monoclinic Br2 F4 Ir1 Tl2 (C2/m) by r2SCAN+rVV10 => principal component of the electric field gradient at the fluorine site 16.5 ×10²¹ V/m², EFG asymmetry (F) 0.45